Computed values

DFT (LDA) run on K2MgGeSe4 (I-42m), (110)-plane biaxial strain: +3.6% finished: energy relative to the unstrained cell = 12.02 meV/atom, mean in-plane stress, positive in tension = 2.012 GPa
DFT-PBEsol run on ordered ZnS0.5Se0.5 (P3m1), (0001)-plane biaxial strain: +0.5% finished: energy relative to the unstrained cell = 0.346 meV/atom, mean in-plane stress, positive in tension = 0.711 GPa